{"formula": "orthorhombic Co2Pd6Ni", "sg": "Fmmm", "case": "+1.5% biaxial strain in the (001) plane, other dimensions held", "xc": "EAM (force field)", "strain energy per atom [meV/atom]": 7.430, "mean in-plane stress (negative in compression) [GPa]": 5.619}